amorphous InGaZnO4 of low density (5.24 g/cm³), O atom (bonded to 2 Ga and 1 Zn at 1.81 to 2.01 Å), defect-free, quenched sample 8 by r²SCAN (remark: such values missed their lab check; a learned potential made the glass) → quadrupole coupling C_Q of ¹⁷O 4.89 MHz, field-gradient asymmetry η 0.59
amorphous Ga₂O₃ (a-Ga₂O₃), O atom (neighbours Ga at 1.86 Å (which has 5 O), Ga at 1.89 Å (4 O), Ga at 1.91 Å (5 O); 2.31 Å from the defect) at an O vacancy (charge +2; the missing O was bonded to 4 Ga; nearest metals Ga at 1.9 Å, Ga at 2.1 Å, Ga at 2.4 Å, Ga at 2.6 Å and Ga at 3.1 Å) by LAK on r²SCAN geometries (remark: such values missed their lab check; a learned potential made the glass) → quadrupole coupling C_Q of ¹⁷O 5.14 MHz, field-gradient asymmetry η 0.08
amorphous In-Ga-Zn oxide (In:Ga:Zn = 2:1:1), O atom (bonded to 2 In and 1 Ga at 1.80 to 2.31 Å), defect-free, quenched sample 6 by HSE06 on r²SCAN geometries (remark: such values missed their lab check; a learned potential made the glass) → quadrupole coupling C_Q of ¹⁷O 5.08 MHz
a-InGaZnO (In:Ga:Zn = 1:1:2), O atom (bonded to 2 Ga and 1 Zn; 2.77 Å from the defect) at an O vacancy (charge 0; the missing O was bonded to 1 Ga and 2 Zn; nearest metals Ga at 1.5 Å, Zn at 1.6 Å, Zn at 2.0 Å, Zn at 3.5 Å and Zn at 3.6 Å) by r²SCAN (remark: such values missed their lab check; a learned potential made the glass) → quadrupole coupling C_Q of ¹⁷O 6.02 MHz, field-gradient asymmetry η 0.10